Computed values

According to r2SCAN+rVV10, Cs<sub>2</sub>NaCeCl<sub>6</sub> [Fm-3m] has an average volume per atom of 31.9 Å3/atom.

At the r²SCAN level, V2SiS4 [Fd-3m] shows an average volume per atom of 17.6 Å3/atom.